DFT results

Compound & Case & Method & Remark & Base-10 logarithm of the uptake rate on Ru(0001) relative to HfO2 at 150 °C & Base-10 logarithm of the uptake rate on Ru(0001) relative to HfO2 at 250 °C & Base-10 logarithm of the uptake rate on Ru(0001) relative to HfO2 at 350 °C \\
\hline
bare Ru(0001) vs. a-HfO2 (6.7 OH/nm²) & initial uptake of (cyclopentadienyl)tris(dimethylamido)hafnium after the inhibitor bis(dimethylamino)dimethylsilane (100 Pa; a layer with a one-molecule gap in each cell wherever it stays), gas-phase precursor at a pressure of 10 Pa & transition-state theory on optB88-vdW//r2SCAN+rVV10 (no better than guessing on published processes) & r2SCAN+rVV10 missed its lab check on sticking probabilities; first steps on ideal surfaces, not a film's selectivity; one patch of a glass that a learned potential made; this approach missed its lab check on selectivity; uptake on HfO2 is rough; uptake on Ru(0001) may be too high & 0.0 & 0.5 & 1.1 \\